In₅N₂AsSb₂ (#8)
functional: N12
calculated bandgap energy: 0.00 eV

Rb₂WBr₆ (#225)
functional: DFT (PBEsol)
formation enthalpy: -1.17 eV per atom
lab value: formation enthalpy = -1106 kJ/mol, or -1.274 eV/atom (single crystal, 298 K)

Tl2CSe2S (Cc)
functional: mBEEF
harmonic average of the effective mass of holes over crystal directions: 1.355 mₑ

Na₄Cd₄P₂BiSb (#6)
functional: PET-OMat-S (machine-learned potential)
transverse elastic wave velocity in the polycrystal: 1.755 km/s
elastic-constant Debye temperature TD: 196.9 K

Mg₂InCr₃S₈ (#166)
functional: DFT (r2SCAN)
remark: not the ground state
a-axis lattice constant: 7.270 Å
c-axis lattice parameter: 18.12 Å

Ta5Nb5C2N3 (P3m1), W substituting for Ta (site 1 of 5), 20% W
functional: DFT (PBEsol)
electronic DOS in a window of about ±0.4 eV centered on the Fermi energy: 0.387 states/eV per atom

NaMgIrH6 (F-43m), Mn substituting for Ir, 1 in 4
functional: MS-PBEl
substitution energy: 2.68 eV

Cs₂VOF₅ (#107)
functional: DFT (r2SCAN)
formation enthalpy: -3.09 eV per atom

Mg₄YPt₅ (#123)
functional: DFT (r2SCAN)
a-axis lattice constant: 3.348 Å
c-axis lattice parameter: 14.97 Å

CrIr₂Ru₃ (#38)
functional: DFT (r2SCAN)
formation enthalpy: -0.04 eV per atom

Pb3Sn2S3Te2 (Cm), Se substituting for S (next to 5 Pb and 1 Sn), 1 in 9
functional: r2SCAN+rVV10
substitution energy: 0.09 eV

B1 GaN, Hf at the Ga position, 1 in every 27 substituted
functional: hybrid DFT (HSE06)
calculated widest band gap in the vicinity of the Fermi level: 1.950 eV
calculated energy gap between occupied and unoccupied states: 0.000 eV
lab value: undoped GaN (2H, P63mc): band gap = 3.4 eV